Calculated properties

formula	symmetry	case	theory	Ta-Si bond length (most elongated bond of this type) under a tensile strain of 0% [Å]	Ta-Si bond length (most elongated bond of this type) under a tensile strain of 1% [Å]	Ta-Si bond length (most elongated bond of this type) under a tensile strain of 2.5% [Å]	Ta-Si bond length (most elongated bond of this type) under a tensile strain of 5% [Å]	Ta-Si bond length (most elongated bond of this type) under a tensile strain of 7.5% [Å]	Ta-Si bond length (most elongated bond of this type) under a tensile strain of 10% [Å]
TaSi2	P6222	C40 structure, in tension along [10-10], other stresses relaxed	r²SCAN	2.828	2.859	2.905	2.985	3.070	3.163